orthorhombic GeSi3 (space group Cmcm), (001) biaxial strain, ε∥ = -2.25%, ε⊥ = 0
functional: DFT-LDA
remark: doubtful: the gap is so narrow that the bands may be crossed or inverted
calculated Eg^dir: 0.182 eV